Relaxed structures from a DFT study of interstitial Ag at the perfect 60° dislocation in Si (Fd-3m)

They can include metastable forms and reference structures, such as a clean host or a free molecule. Learned potentials proposed many of the starting structures, and made any amorphous part.

The defect in the dipole's cell (AgSi576, net moment 1 μB), relaxed in r2SCAN:
577
Lattice="18.2425 -18.9558 -1.0481 21.6862 18.9558 0.6063 0 0 15.3992" pbc="T T T"
Si 23.828 -0.407 -0.192
Si 25.963 0.459 -0.191
Si 17.626 -2.762 -0.063
Si 19.834 -16.199 0.01
Si 22.114 -15.397 0.021
Si 20.051 -6.722 0.049
Si 22.263 -5.926 0.047
Si 15.476 -3.598 0.004
Si 22.106 -3.561 -0.036
Si 24.315 -2.743 -0.016
Si 15.502 -15.434 0.068
Si 15.65 -13.083 0.134
Si 22.282 -13.031 0.071
Si 24.553 -12.269 0.111
Si 17.854 -12.249 0.088
Si 17.896 -9.89 0.105
Si 24.598 -9.876 0.108
Si 20.107 -9.084 0.081
Si 13.5 -6.832 0.143
Si 26.845 -6.654 0.122
Si 15.643 -5.95 0.085
Si 29.104 -3.317 0.147
Si 11.294 -3.178 0.141
Si 13.546 -9.15 0.173
Si 26.853 -9.079 0.167
Si 29.097 -5.769 0.188
Si 11.346 -9.879 0.34
Si 10.887 -0.93 0.328
Si 31.542 -2.641 0.357
Si 9.125 -6.139 0.48
Si 38.801 -0.43 0.516
Si 32.253 -0.336 0.475
Si 34.524 0.395 0.529
Si 6.909 -6.778 0.601
Si 9.138 -3.853 0.586
Si 34.97 2.729 0.732
Si 4.978 -2.741 0.754
Si 30.811 3.847 0.896
Si 33.037 6.77 0.879
Si 5.425 -0.406 0.968
Si 7.701 0.312 1.036
Si 1.144 0.418 0.974
Si 30.82 6.133 0.999
Si 8.4 2.62 1.132
Si 28.598 9.872 1.137
Si 29.06 0.911 1.216
Si 28.654 3.165 1.32
Si 10.841 3.288 1.34
Si 10.843 5.741 1.295
Si 26.442 6.819 1.323
Si 13.087 9.056 1.313
Si 26.399 9.139 1.299
Si 24.293 13.073 1.346
Si 17.677 5.909 1.43
Si 24.298 5.941 1.388
Si 13.094 6.63 1.358
Si 19.888 6.708 1.427
Si 19.834 9.071 1.398
Si 15.341 9.856 1.373
Si 22.044 9.88 1.372
Si 15.388 12.25 1.373
Si 22.088 12.239 1.393
Si 17.659 13.015 1.413
Si 24.444 15.425 1.417
Si 15.623 2.723 1.492
Si 22.311 2.747 1.534
Si 17.831 3.544 1.511
Si 24.459 3.588 1.468
Si 17.828 15.381 1.465
Si 20.108 16.187 1.476
Si 13.973 -0.459 1.671
Si 20.541 -0.415 1.72
Si 27.187 -0.306 1.75
Si 16.113 0.386 1.659
Si 22.719 0.406 1.725
Si 18.771 -15.396 1.947
Si 18.756 -3.569 1.878
Si 25.544 -3.503 1.942
Si 14.374 -2.809 1.924
Si 20.94 -2.762 1.866
Si 16.539 -16.241 1.972
Si 18.941 -13.037 2.002
Si 21.177 -12.234 1.996
Si 21.225 -9.868 2.005
Si 16.801 -9.097 2.035
Si 23.462 -9.08 2.022
Si 16.74 -6.744 2.01
Si 23.422 -6.701 1.984
Si 18.924 -5.928 1.966
Si 25.656 -5.888 2.022
Si 12.361 -3.906 2.045
Si 27.787 -2.62 2.001
Si 14.589 -12.263 2.067
Si 14.618 -9.925 2.094
Si 27.976 -9.926 2.111
Si 30.231 -6.628 2.137
Si 12.435 -6.188 2.12
Si 32.517 -5.889 2.247
Si 10.241 -9.16 2.303
Si 32.642 -3.504 2.288
Si 31.195 0.71 2.292
Si 10.229 -6.86 2.364
Si 34.984 -2.768 2.351
Si 35.518 -0.442 2.446
Si 5.859 -5.957 2.549
Si 8.117 -2.948 2.546
Si 37.778 0.38 2.46
Si 5.928 -3.63 2.646
Si 33.976 3.613 2.672
Si 10.841 -0.897 2.773
Si 31.77 2.94 2.762
Si 34.069 5.944 2.774
Si 2.183 -0.394 2.901
Si 4.469 0.411 2.938
Si 8.563 -0.666 2.957
Si 4.957 2.746 2.994
Si 29.724 6.833 2.973
Si 29.701 9.137 3.033
Si 7.301 3.467 3.059
Si 7.424 5.857 3.092
Si 27.555 6.06 3.231
Si 9.711 6.596 3.196
Si 11.963 9.896 3.221
Si 25.308 9.938 3.219
Si 12.149 2.623 3.32
Si 27.646 3.736 3.346
Si 14.286 5.873 3.304
Si 16.52 6.688 3.342
Si 23.191 6.732 3.311
Si 16.48 9.067 3.308
Si 23.135 9.086 3.29
Si 18.718 9.856 3.324
Si 18.767 12.224 3.336
Si 25.339 12.266 3.255
Si 21.005 13.029 3.33
Si 25.563 2.801 3.406
Si 14.396 3.491 3.381
Si 21.176 3.558 3.44
Si 21.008 5.917 3.357
Si 21.178 15.389 3.391
Si 23.419 16.225 3.371
Si 12.688 0.303 3.499
Si 18.994 2.746 3.457
Si 17.222 -0.425 3.625
Si 19.386 0.4 3.616
Si 23.922 -0.394 3.674
Si 26.085 0.491 3.671
Si 15.487 -3.602 3.849
Si 22.109 -3.556 3.812
Si 17.634 -2.767 3.793
Si 24.324 -2.742 3.835
Si 19.833 -16.196 3.861
Si 15.484 -15.433 3.903
Si 22.11 -15.389 3.871
Si 22.28 -13.026 3.92
Si 17.852 -12.25 3.935
Si 20.106 -9.084 3.928
Si 20.052 -6.72 3.895
Si 15.642 -5.957 3.94
Si 22.265 -5.923 3.895
Si 11.217 -2.998 3.854
Si 15.643 -13.079 3.972
Si 24.551 -12.264 3.958
Si 17.895 -9.89 3.953
Si 24.597 -9.873 3.956
Si 26.851 -9.078 4.015
Si 13.513 -6.871 4.047
Si 26.841 -6.654 3.97
Si 29.09 -5.769 4.031
Si 29.085 -3.319 3.983
Si 13.549 -9.182 4.052
Si 11.343 -9.902 4.195
Si 31.507 -2.648 4.194
Si 32.084 -0.317 4.225
Si 9.134 -6.093 4.317
Si 34.421 0.405 4.332
Si 6.919 -6.75 4.442
Si 9.13 -3.794 4.41
Si 38.804 -0.434 4.374
Si 5.003 -2.743 4.62
Si 34.942 2.73 4.563
Si 33.026 6.744 4.735
Si 1.127 0.424 4.821
Si 30.817 3.79 4.767
Si 5.528 -0.418 4.858
Si 30.811 6.089 4.86
Si 7.873 0.291 4.974
Si 8.433 2.626 4.993
Si 28.601 9.897 4.98
Si 10.849 5.745 5.149
Si 26.427 6.864 5.122
Si 26.394 9.175 5.122
Si 10.856 3.295 5.198
Si 24.298 5.95 5.231
Si 13.098 6.632 5.209
Si 13.089 9.055 5.165
Si 19.835 9.07 5.25
Si 15.342 9.854 5.225
Si 22.046 9.879 5.223
Si 15.39 12.245 5.226
Si 22.091 12.24 5.245
Si 24.3 13.067 5.207
Si 15.613 2.723 5.34
Si 28.725 2.994 5.292
Si 24.449 3.596 5.317
Si 17.674 5.906 5.281
Si 19.887 6.705 5.28
Si 17.659 13.01 5.264
Si 17.828 15.374 5.317
Si 24.461 15.423 5.28
Si 20.105 16.184 5.326
Si 22.304 2.754 5.377
Si 17.828 3.539 5.361
Si 13.842 -0.504 5.494
Si 16.01 0.375 5.494
Si 22.709 0.411 5.539
Si 20.548 -0.416 5.551
Si 18.76 -3.572 5.731
Si 20.943 -2.762 5.715
Si 27.244 -0.331 5.661
Si 16.521 -16.236 5.814
Si 18.761 -15.399 5.795
Si 21.173 -12.238 5.847
Si 23.418 -6.706 5.835
Si 18.931 -5.93 5.816
Si 12.289 -3.737 5.808
Si 25.539 -3.513 5.793
Si 14.377 -2.812 5.761
Si 18.935 -13.04 5.852
Si 14.605 -12.277 5.922
Si 21.222 -9.871 5.855
Si 16.806 -9.096 5.886
Si 23.46 -9.085 5.872
Si 16.748 -6.742 5.861
Si 12.387 -6.062 5.936
Si 25.652 -5.895 5.874
Si 27.787 -2.649 5.857
Si 14.634 -9.951 5.954
Si 27.976 -9.92 5.96
Si 30.228 -6.62 5.984
Si 10.244 -9.142 6.143
Si 32.514 -5.879 6.092
Si 32.638 -3.489 6.127
Si 10.22 -6.839 6.204
Si 34.978 -2.762 6.194
Si 31.383 0.656 6.233
Si 35.459 -0.427 6.261
Si 37.747 0.386 6.294
Si 29.099 0.881 6.329
Si 5.877 -5.952 6.405
Si 8.179 -2.948 6.42
Si 5.973 -3.621 6.511
Si 34.016 3.62 6.534
Si 31.826 2.939 6.634
Si 34.084 5.948 6.629
Si 2.166 -0.391 6.729
Si 4.431 0.423 6.746
Si 4.957 2.751 6.835
Si 29.715 6.856 6.81
Si 8.764 -0.723 6.915
Si 7.301 3.482 6.899
Si 7.423 5.867 6.937
Si 29.703 9.156 6.873
Si 27.51 6.181 7.047
Si 9.71 6.603 7.045
Si 27.581 3.898 7.106
Si 23.141 9.088 7.141
Si 11.963 9.901 7.07
Si 25.324 9.917 7.08
Si 25.356 12.254 7.112
Si 12.151 2.591 7.179
Si 25.564 2.807 7.24
Si 14.393 3.48 7.235
Si 14.283 5.865 7.156
Si 21.016 5.915 7.209
Si 16.517 6.682 7.193
Si 23.2 6.734 7.163
Si 16.478 9.062 7.158
Si 18.715 9.853 7.174
Si 18.765 12.22 7.186
Si 21.001 13.026 7.179
Si 21.171 15.385 7.238
Si 23.405 16.229 7.213
Si 18.998 2.746 7.307
Si 21.183 3.555 7.293
Si 17.22 -0.42 7.442
Si 12.751 0.277 7.423
Si 19.396 0.399 7.448
Si 23.816 -0.406 7.504
Si 25.947 0.456 7.474
Si 17.626 -2.762 7.636
Si 19.833 -16.199 7.708
Si 22.114 -15.397 7.721
Si 20.05 -6.722 7.748
Si 22.262 -5.926 7.746
Si 15.477 -3.598 7.704
Si 22.105 -3.561 7.663
Si 24.313 -2.741 7.68
Si 15.498 -15.435 7.767
Si 15.648 -13.083 7.833
Si 22.281 -13.031 7.77
Si 24.553 -12.269 7.81
Si 17.853 -12.249 7.787
Si 17.896 -9.89 7.804
Si 24.597 -9.876 7.807
Si 20.106 -9.084 7.78
Si 13.5 -6.832 7.842
Si 26.842 -6.654 7.82
Si 15.643 -5.95 7.784
Si 29.092 -3.317 7.838
Si 11.294 -3.178 7.84
Si 13.546 -9.15 7.872
Si 26.852 -9.079 7.866
Si 29.093 -5.769 7.885
Si 11.345 -9.879 8.039
Si 10.888 -0.929 8.028
Si 31.527 -2.656 8.056
Si 9.126 -6.139 8.179
Si 32.214 -0.352 8.15
Si 38.798 -0.429 8.213
Si 34.495 0.397 8.231
Si 6.909 -6.777 8.301
Si 9.138 -3.853 8.286
Si 34.963 2.73 8.428
Si 4.978 -2.741 8.454
Si 30.807 3.849 8.591
Si 33.036 6.77 8.577
Si 5.427 -0.406 8.667
Si 7.702 0.312 8.736
Si 1.142 0.417 8.672
Si 30.818 6.136 8.695
Si 29.031 0.934 8.793
Si 8.4 2.62 8.832
Si 28.598 9.872 8.837
Si 28.644 3.181 9.016
Si 10.841 3.288 9.039
Si 10.843 5.741 8.994
Si 26.44 6.823 9.024
Si 13.087 9.056 9.013
Si 26.398 9.142 9.001
Si 24.294 13.072 9.046
Si 17.677 5.909 9.129
Si 24.298 5.941 9.088
Si 13.094 6.63 9.058
Si 19.888 6.708 9.126
Si 19.835 9.071 9.098
Si 15.341 9.856 9.073
Si 22.045 9.879 9.072
Si 15.388 12.249 9.073
Si 22.089 12.238 9.093
Si 17.658 13.014 9.112
Si 24.445 15.424 9.116
Si 15.623 2.723 9.192
Si 22.313 2.748 9.235
Si 17.831 3.544 9.21
Si 24.462 3.588 9.164
Si 17.826 15.38 9.163
Si 20.106 16.187 9.175
Si 13.974 -0.459 9.371
Si 20.538 -0.415 9.421
Si 27.165 -0.303 9.416
Si 16.113 0.386 9.359
Si 22.714 0.406 9.423
Si 18.771 -15.395 9.645
Si 18.756 -3.569 9.577
Si 25.541 -3.502 9.639
Si 14.375 -2.809 9.623
Si 20.94 -2.762 9.565
Si 16.539 -16.241 9.669
Si 18.941 -13.037 9.701
Si 21.177 -12.234 9.696
Si 21.225 -9.868 9.705
Si 16.802 -9.097 9.735
Si 23.462 -9.08 9.721
Si 16.74 -6.744 9.71
Si 23.421 -6.701 9.683
Si 18.924 -5.928 9.665
Si 25.656 -5.887 9.721
Si 12.361 -3.906 9.745
Si 27.782 -2.614 9.695
Si 14.59 -12.261 9.767
Si 14.618 -9.924 9.793
Si 27.976 -9.925 9.81
Si 30.229 -6.627 9.835
Si 12.436 -6.188 9.82
Si 32.516 -5.89 9.947
Si 10.241 -9.16 10.003
Si 32.64 -3.505 9.987
Si 34.982 -2.768 10.049
Si 31.202 0.735 9.993
Si 10.229 -6.86 10.064
Si 35.512 -0.441 10.138
Si 5.859 -5.957 10.249
Si 8.117 -2.948 10.246
Si 37.775 0.381 10.155
Si 5.929 -3.63 10.346
Si 33.984 3.619 10.371
Si 10.841 -0.897 10.473
Si 31.773 2.963 10.463
Si 34.069 5.949 10.474
Si 2.184 -0.395 10.598
Si 4.47 0.411 10.636
Si 8.563 -0.666 10.656
Si 4.957 2.746 10.693
Si 29.725 6.834 10.672
Si 29.701 9.137 10.733
Si 7.301 3.467 10.759
Si 7.424 5.857 10.792
Si 27.555 6.064 10.932
Si 9.71 6.596 10.896
Si 11.962 9.896 10.92
Si 25.307 9.939 10.921
Si 12.149 2.622 11.02
Si 27.646 3.738 11.049
Si 14.286 5.873 11.003
Si 16.52 6.687 11.042
Si 23.191 6.731 11.012
Si 16.48 9.066 11.007
Si 23.135 9.085 10.99
Si 18.718 9.856 11.023
Si 18.767 12.223 11.034
Si 25.338 12.266 10.956
Si 21.005 13.029 11.029
Si 25.562 2.8 11.109
Si 14.396 3.491 11.081
Si 21.176 3.558 11.139
Si 21.008 5.916 11.058
Si 21.179 15.389 11.089
Si 23.419 16.225 11.07
Si 12.688 0.303 11.199
Si 18.994 2.746 11.156
Si 17.222 -0.425 11.326
Si 19.386 0.4 11.318
Si 23.906 -0.406 11.376
Si 26.071 0.483 11.366
Si 15.488 -3.602 11.549
Si 22.107 -3.558 11.512
Si 17.635 -2.767 11.493
Si 24.323 -2.748 11.536
Ag 29.068 0.537 11.495
Si 19.834 -16.195 11.559
Si 15.49 -15.429 11.602
Si 22.111 -15.389 11.57
Si 22.28 -13.025 11.619
Si 17.854 -12.249 11.635
Si 20.107 -9.084 11.628
Si 20.051 -6.72 11.595
Si 15.642 -5.956 11.64
Si 22.264 -5.924 11.595
Si 11.217 -2.998 11.554
Si 15.646 -13.076 11.672
Si 24.551 -12.264 11.657
Si 17.896 -9.889 11.653
Si 24.597 -9.873 11.655
Si 26.852 -9.078 11.714
Si 13.514 -6.871 11.747
Si 26.841 -6.653 11.669
Si 29.09 -5.769 11.73
Si 29.085 -3.312 11.681
Si 13.55 -9.181 11.752
Si 11.343 -9.901 11.895
Si 31.512 -2.643 11.894
Si 32.111 -0.313 11.944
Si 9.134 -6.094 12.017
Si 34.447 0.413 12.037
Si 6.919 -6.751 12.142
Si 9.13 -3.795 12.11
Si 38.808 -0.435 12.067
Si 5.003 -2.743 12.32
Si 34.951 2.736 12.264
Si 33.029 6.746 12.437
Si 1.129 0.424 12.516
Si 30.826 3.796 12.475
Si 5.527 -0.418 12.558
Si 30.812 6.095 12.561
Si 7.873 0.291 12.673
Si 8.433 2.626 12.692
Si 28.601 9.896 12.681
Si 10.849 5.745 12.849
Si 26.427 6.862 12.825
Si 26.395 9.173 12.823
Si 10.856 3.295 12.898
Si 24.298 5.948 12.932
Si 13.098 6.632 12.909
Si 13.089 9.055 12.864
Si 19.834 9.07 12.949
Si 15.342 9.854 12.925
Si 22.045 9.879 12.923
Si 15.39 12.245 12.925
Si 22.09 12.24 12.945
Si 24.3 13.068 12.907
Si 15.612 2.723 13.039
Si 28.742 2.983 13
Si 24.445 3.592 13.017
Si 17.674 5.905 12.981
Si 19.886 6.705 12.98
Si 17.659 13.01 12.963
Si 17.829 15.373 13.014
Si 24.46 15.423 12.98
Si 20.106 16.184 13.023
Si 22.301 2.753 13.077
Si 17.827 3.538 13.061
Si 13.842 -0.504 13.194
Si 16.009 0.375 13.194
Si 22.712 0.411 13.246
Si 20.549 -0.417 13.253
Si 18.76 -3.572 13.431
Si 20.943 -2.763 13.416
Si 27.249 -0.355 13.39
Si 16.525 -16.236 13.513
Si 18.764 -15.399 13.494
Si 21.174 -12.238 13.547
Si 23.417 -6.707 13.535
Si 18.932 -5.93 13.516
Si 12.289 -3.737 13.508
Si 25.537 -3.519 13.496
Si 14.377 -2.812 13.461
Si 18.937 -13.04 13.551
Si 14.607 -12.276 13.623
Si 21.222 -9.871 13.555
Si 16.807 -9.095 13.586
Si 23.46 -9.086 13.572
Si 16.748 -6.741 13.56
Si 12.387 -6.063 13.636
Si 25.652 -5.899 13.574
Si 27.789 -2.669 13.567
Si 14.635 -9.95 13.654
Si 27.977 -9.919 13.659
Si 30.23 -6.618 13.684
Si 10.244 -9.143 13.843
Si 32.516 -5.877 13.791
Si 32.643 -3.486 13.829
Si 10.22 -6.84 13.903
Si 34.985 -2.761 13.892
Si 35.481 -0.43 13.963
Si 37.76 0.384 13.99
Si 31.405 0.653 13.958
Si 5.876 -5.953 14.105
Si 8.178 -2.948 14.119
Si 5.972 -3.622 14.211
Si 29.117 0.88 14.157
Si 34.024 3.621 14.237
Si 31.834 2.942 14.339
Si 34.086 5.949 14.33
Si 2.164 -0.39 14.427
Si 4.431 0.424 14.445
Si 4.956 2.752 14.535
Si 29.716 6.853 14.513
Si 8.763 -0.724 14.614
Si 7.301 3.482 14.599
Si 7.423 5.868 14.637
Si 29.703 9.154 14.573
Si 27.513 6.17 14.745
Si 9.711 6.604 14.744
Si 27.575 3.883 14.818
Si 23.14 9.087 14.841
Si 11.964 9.903 14.768
Si 25.324 9.916 14.78
Si 25.356 12.254 14.812
Si 12.151 2.591 14.878
Si 25.557 2.801 14.943
Si 14.392 3.48 14.934
Si 14.283 5.865 14.856
Si 21.016 5.915 14.908
Si 16.516 6.682 14.893
Si 23.199 6.733 14.863
Si 16.478 9.061 14.857
Si 18.715 9.853 14.873
Si 18.764 12.22 14.885
Si 21 13.026 14.879
Si 21.171 15.385 14.937
Si 23.404 16.23 14.912
Si 18.997 2.746 15.006
Si 21.18 3.555 14.994
Si 17.219 -0.421 15.142
Si 12.75 0.277 15.123
Si 19.396 0.399 15.149
